In4S4TeSe in P1; PBE; In2S2Se–In2S2Te mixing energy (C2 endmembers as reference): 1.743 meV atom⁻¹